Task: estimate the PBEsol result for a sheet of TiSSe.
Answer: density of states within about 0.2 eV of the Fermi energy 0.234 states/eV per atom

Task: estimate the PET-MAD-S 1.6 (machine-learned potential) result for In2GaAlN4 (Cm).
Answer: volume per atom 13.2 Å³/atom

Task: estimate the rev-vdW-DF2 result for cubic SnS (tin monosulfide) (F-43m).
Answer: ΔE (vs. Pnma phase) 356.2 meV atom⁻¹

Task: estimate the PBEsol result for fcc copper.
Answer: compression modulus 166 GPa
Measurements on it find a bulk modulus of 140 GPa (fcc).